Simulation summary

With r2SCAN+rVV10, we obtain for a slab model of the monoclinic HfO2 (-111) surface (P21/c, free-standing, 6 cation layers) (2 substitutional Sc (Hf site, second cation layer) and 1 V_O per 44 Å² supercell, clean slab) (remark: not checked against measurements) an ECN_av(Sc) of 5.8, an avg. bond length (Sc) of 2.095 angstrom, a mean Sc Bader charge of 2.09 e, a minimum distance between scandium atoms of 3.14 angstrom, a nearest oxygen vacancy–scandium distance of 2.20 angstrom and a mean change in the vectors of bonds distant from the dopant sites of 0.00 angstrom.